At the PET-MAD, harmonic (on a structure that the potential relaxed and DFT didn't) level, tetragonal LiTlCl2 [I4/mcm, no. 140] shows a lowest Γ-point optical phonon frequency from a machine-learned potential (negative if imaginary) of 11 1/cm, a highest Γ-point phonon frequency without LO-TO splitting (machine-learning potential) of 355 1/cm, a MLIP-predicted frequency of the softest cell-doubling mode (negative for an unstable mode) of 9 1/cm, a wavenumber of the largest imaginary mode from a machine-learned force field (written as negative, 0 if absent) of 0 1/cm, a highest phonon frequency from a machine-learned interatomic potential of 375 1/cm and an average vibrational frequency calculated with a machine-learned force field of 144 1/cm.

At the a learned potential, harmonic, on a structure that the potential relaxed and DFT didn't level, cubic Mn7O8 [Fm-3m, no. 225] shows a lowest Γ-point optical phonon frequency from a machine-learned potential (negative if imaginary) of 106 1/cm, a highest Γ-point phonon frequency without LO-TO splitting (machine-learning potential) of 612 1/cm, a MLIP-predicted frequency of the softest cell-doubling mode (negative for an unstable mode) of 91 1/cm, a wavenumber of the largest imaginary mode from a machine-learned force field (written as negative, 0 if absent) of 0 1/cm, a highest phonon frequency from a machine-learned interatomic potential of 618 1/cm and an average vibrational frequency calculated with a machine-learned force field of 318 1/cm.

At the PET-OMat, harmonic (on a structure that the potential relaxed and DFT didn't) level, orthorhombic PbNi3O6 [Cmcm, no. 63] shows a lowest Γ-point optical phonon frequency from a machine-learned potential (negative if imaginary) of 54 1/cm, a highest Γ-point phonon frequency without LO-TO splitting (machine-learning potential) of 550 1/cm, a MLIP-predicted frequency of the softest cell-doubling mode (negative for an unstable mode) of 34 1/cm, a wavenumber of the largest imaginary mode from a machine-learned force field (written as negative, 0 if absent) of 0 1/cm, a highest phonon frequency from a machine-learned interatomic potential of 559 1/cm and an average vibrational frequency calculated with a machine-learned force field of 308 1/cm.

At the PET-MAD, harmonic (on a structure that the potential relaxed and DFT didn't) level, rhombohedral Sr7La2O10 [R-3m, no. 166] shows a lowest Γ-point optical phonon frequency from a machine-learned potential (negative if imaginary) of 36 1/cm, a highest Γ-point phonon frequency without LO-TO splitting (machine-learning potential) of 487 1/cm, a MLIP-predicted frequency of the softest cell-doubling mode (negative for an unstable mode) of 19 1/cm, a wavenumber of the largest imaginary mode from a machine-learned force field (written as negative, 0 if absent) of 0 1/cm, a highest phonon frequency from a machine-learned interatomic potential of 550 1/cm and an average vibrational frequency calculated with a machine-learned force field of 224 1/cm.

According to PET-MAD, harmonic (on a structure that the potential relaxed and DFT didn't), monoclinic (H3O)Cl·H2O [Pm, no. 6] has a lowest Γ-point optical phonon frequency from a machine-learned potential (negative if imaginary) of 106 1/cm, a highest Γ-point phonon frequency without LO-TO splitting (machine-learning potential) of 3431 1/cm, a MLIP-predicted frequency of the softest cell-doubling mode (negative for an unstable mode) of 30 1/cm, a wavenumber of the largest imaginary mode from a machine-learned force field (written as negative, 0 if absent) of 0 1/cm, a highest phonon frequency from a machine-learned interatomic potential of 3481 1/cm and an average vibrational frequency calculated with a machine-learned force field of 1099 1/cm.

According to a learned potential, harmonic, on a structure that the potential relaxed and DFT didn't, orthorhombic Cs2FeO(AsO4) [Ama2, no. 40] has a lowest Γ-point optical phonon frequency from a machine-learned potential (negative if imaginary) of 33 1/cm, a highest Γ-point phonon frequency without LO-TO splitting (machine-learning potential) of 887 1/cm, a MLIP-predicted frequency of the softest cell-doubling mode (negative for an unstable mode) of 11 1/cm and a highest phonon frequency from a machine-learned interatomic potential of 905 1/cm.

According to PET-MAD, harmonic (on a structure that the potential relaxed and DFT didn't), rhombohedral CsAg3S2 [R-3m, no. 166] has a lowest Γ-point optical phonon frequency from a machine-learned potential (negative if imaginary) of 35 1/cm, a highest Γ-point phonon frequency without LO-TO splitting (machine-learning potential) of 327 1/cm, a MLIP-predicted frequency of the softest cell-doubling mode (negative for an unstable mode) of -26 1/cm, a wavenumber of the largest imaginary mode from a machine-learned force field (written as negative, 0 if absent) of -26 1/cm and a highest phonon frequency from a machine-learned interatomic potential of 329 1/cm.

According to PET-OMat, harmonic (on a structure that the potential relaxed and DFT didn't), hexagonal RbBaGdH6 [P-6, no. 174] has a lowest Γ-point optical phonon frequency from a machine-learned potential (negative if imaginary) of 55 1/cm, a highest Γ-point phonon frequency without LO-TO splitting (machine-learning potential) of 1045 1/cm, a MLIP-predicted frequency of the softest cell-doubling mode (negative for an unstable mode) of 48 1/cm, a wavenumber of the largest imaginary mode from a machine-learned force field (written as negative, 0 if absent) of 0 1/cm, a highest phonon frequency from a machine-learned interatomic potential of 1071 1/cm and an average vibrational frequency calculated with a machine-learned force field of 561 1/cm.